r²SCAN run on trigonal Zn7Al2 in P-31m finished: width of the hyperbolic region = 0.00 eV, mean imaginary part of the interband dielectric function from 800 to 2500 nm = 73
r²SCAN run on YMg11Au in C2/m finished: width of the hyperbolic region = 0.00 eV, mean imaginary part of the interband dielectric function from 800 to 2500 nm = 57
r²SCAN run on rhombohedral Pt2AuGe4 in R-3m finished: width of the hyperbolic region = 0.00 eV, mean imaginary part of the interband dielectric function from 800 to 2500 nm = 44
r²SCAN run on monoclinic Sr2PtGa2 in C2/m finished: width of the hyperbolic region = 0.00 eV, mean imaginary part of the interband dielectric function from 800 to 2500 nm = 33
r²SCAN run on CaAuZnAl2 in Imm2 finished: width of the hyperbolic region = 0.00 eV, mean imaginary part of the interband dielectric function from 800 to 2500 nm = 23
r²SCAN run on orthorhombic ZnSc6S4 in Cmcm finished: width of the hyperbolic region = 0.00 eV, mean imaginary part of the interband dielectric function from 800 to 2500 nm = 32
r2SCAN+rVV10 run on Ca3Pt in Cmcm finished: width of the hyperbolic region = 0.00 eV, mean imaginary part of the interband dielectric function from 800 to 2500 nm = 32
r²SCAN run on monoclinic Na2MgRhO4 in P2/m finished: width of the hyperbolic region = 0.40 eV, mean imaginary part of the interband dielectric function from 800 to 2500 nm = 1.0